First-principles data

r2SCAN meta-GGA run on PdCaO3 (P6_322) finished: effective mass of holes in the a–b plane = 15 m₀, mh* (∥ c) = 1.7 m₀
r2SCAN meta-GGA run on Ca8AuIn2 (C2/m) finished: elastic stiffness C44 = 23.7 GPa, elastic stiffness C55 = 12.1 GPa, elastic stiffness C66 = 21.7 GPa, elastic stiffness C15 = -5.2 GPa, elastic stiffness C25 = 1.3 GPa, elastic stiffness C35 = -1.1 GPa
r²SCAN+rVV10 shifted to the HSE06 gap run on HgCuNa2Br6 (P1) finished: long-wavelength refractive index = 2.03, electronic dielectric constant = 4.11, RI at 589 nm = 2.21, birefringence in the long-wavelength limit = 0.160, birefringence (λ = 589 nm) = 0.301, photon energy at which the direct absorption coefficient reaches 1 μm⁻¹ = 2.05 eV
HSE06 hybrid DFT run on Bi2NiHfO6 (P21/c) finished: calculated minimum vertical gap between the valence and conduction bands = 3.90 eV, calculated fundamental gap including spin–orbit effects = 3.32 eV
r²SCAN+rVV10 run on SiH3I (P21/c) finished: electron effective mass along b = 0.53 m₀, effective mass mn* for electrons 25° away from [101] = 0.71 m₀, effective mass mn* for electrons 20° away from [10−1] = 2.0 m₀
r2SCAN meta-GGA run on Al2CrTa3C2 (P3m1) finished: unscreened free-carrier plasma energy ħω_p = 3.53 eV, minimum unscreened plasma energy over polarizations = 1.82 eV, lowest plasmon frequency = 20.58 eV, solar absorptance of an opaque sample = 47 %, luminous transmittance of a 10 nm thick film = 27 %, hyperbolic spectral bandwidth Δ(ħω) = 0.00 eV
r2SCAN meta-GGA run on TiGd2O5 (P2_1/c) finished: B/G ratio = 3.07, longitudinal sound velocity = 5.05 km s⁻¹, transverse elastic wave velocity vt = 2.41 km s⁻¹, average sound velocity = 2.71 km s⁻¹, TD = 331 K, κph,min = 0.93 W/(m·K)
r²SCAN+rVV10 run on Sr5Au2N2 (C2/m) finished: wavelength of the dip in reflectivity = 410 nm, dip reflectance = 24 %
r²SCAN+rVV10 run on C8H24Br3N4O4Pd (C2) finished: G-modulus = 9.7 GPa, Young's modulus = 25.2 GPa, negative ratio of transverse to axial strain = 0.30, density = 2.37 g cm⁻³, bulk modulus B = 20.4 GPa, elastic anisotropy index Aᵁ = 1.2
r2SCAN meta-GGA run on Mg2BaSi (P4/nmm) finished: unscreened free-carrier plasma energy ħω_p = 2.56 eV, minimum unscreened plasma energy over polarizations = 1.11 eV, lowest plasmon frequency = 11.03 eV, solar absorptance of an opaque sample = 50 %, luminous transmittance of a 10 nm thick film = 21 %, hyperbolic spectral bandwidth Δ(ħω) = 0.07 eV
r2SCAN meta-GGA run on OsRaO3 (P6_3/mmc) finished: mean Ra Bader volume = 24.2 Å3, mean Os Bader volume = 11.5 Å3, mean O Bader volume = 11.9 Å3
r2SCAN meta-GGA run on Sn3GaZn4Ba2 (P-4m2) finished: Ga quadrupolar coupling magnitude = 35.4 MHz, position of the highest-frequency peak in the gallium NQR spectrum = 17.7 MHz
r²SCAN+rVV10 run on AgNaRbCl3 (P2_1/m) finished: average volume per atom = 26.4 Å3/atom
r²SCAN shifted to the HSE06 gap run on Hf2ZrGeO8 (I-42m) finished: long-wavelength refractive index = 2.06, electronic dielectric constant = 4.24, RI at 589 nm = 2.09, birefringence in the long-wavelength limit = 0.058, birefringence (λ = 589 nm) = 0.062, reciprocal dispersive power = 49
r²SCAN+rVV10 shifted to the HSE06 gap run on C2H6N3O4PS (Cc) finished: long-wavelength refractive index = 1.68, electronic dielectric constant = 2.83, RI at 589 nm = 1.71, birefringence in the long-wavelength limit = 0.237, birefringence (λ = 589 nm) = 0.261, reciprocal dispersive power = 36
r²SCAN+U+rVV10 run on C4H14Br2N2NiO6 (P2_1/c) finished: mean Bader charge on nitrogen atoms = -1.14 e, mean Bader charge on hydrogen atoms = 0.41 e, mean Bader charge on nickel atoms = 1.43 e, mean Bader charge on carbon atoms = 1.01 e, mean Bader charge on oxygen atoms = -1.25 e, mean Bader charge on bromine atoms = -0.73 e
HSE06 hybrid DFT run on MgH2F6 (C2/c) finished: calculated minimum vertical gap between the valence and conduction bands = 6.87 eV, calculated fundamental gap including spin–orbit effects = 6.80 eV
r²SCAN+rVV10 run on BiAu2BaAs (P2_1/m) finished: unscreened free-carrier plasma energy ħω_p = 3.88 eV, minimum unscreened plasma energy over polarizations = 2.10 eV, lowest plasmon frequency = 11.44 eV, solar absorptance of an opaque sample = 49 %, luminous transmittance of a 10 nm thick film = 28 %, hyperbolic spectral bandwidth Δ(ħω) = 0.02 eV
r2SCAN meta-GGA run on Sc6Pd5Ge (P2/m) finished: scandium 3d occupation number per atom = 1.7, normalized first moment of the occupied Sc 3d projected density of states about EF = -2.38 eV, palladium 4d occupation number per atom = 9.3, normalized first moment of the occupied Pd 4d projected density of states about EF = -3.61 eV, germanium 4s occupation number per atom = 1.5, normalized first moment of the occupied Ge 4s projected density of states about EF = -8.83 eV
r2SCAN meta-GGA run on ZrIrIn2 (Cmcm), 193Ir Mössbauer spectrum finished: chemical isomer shift of Ir relative to iridium metal = 0.68 mm/s
r2SCAN meta-GGA run on InIr2RhMg2Y3 (Amm2) finished: volume-normalized absorption cross section of a small nanosphere in water (400–700 nm) = 16 μm²/μm³, volume-normalized absorption cross section of a small nanosphere in water (700–1350 nm) = 4.8 μm²/μm³
r²SCAN+rVV10 run on Cd2TeS (I-42d) finished: bandgap pressure coefficient αP = 55.0 meV/GPa, calculated dE_g/d ln V = -2.85 eV, calculated direct band gap deformation potential ∂Eg,dir/∂ln V = -2.85 eV, bulk modulus B = 51.8 GPa
r2SCAN meta-GGA run on Mg5ZrAu4 (P4/mmm) finished: G-modulus = 37.1 GPa, Young's modulus = 97.2 GPa, negative ratio of transverse to axial strain = 0.31, density = 8.97 g cm⁻³, bulk modulus B = 85.2 GPa, elastic anisotropy index Aᵁ = 1.5
r2SCAN meta-GGA run on NiVLaP2 (I-4m2) finished: reflectance at 450 nm = 46 %, reflectance at 550 nm = 45 %, reflectance at 633 nm = 50 %, reflectance at 650 nm = 52 %